First-principles data

Formula  Space group  Case  Functional  Result  lab value
YCu2BiO2Se2  Cmm2, no. 35  P4mm-type ordering  r²SCAN  volume 17 Å³/atom  -
rock-salt YS  Fm-3m  -  r²SCAN  lattice constant a 5.524 Å; density 4.768 g/cm³; mean distance to the nearest neighbour 2.762 Å; shortest distance from Y to another atom 2.762 Å  a = 5.496 Å (cubic), density = 4.95 g/cm³ (cubic, theoretical density)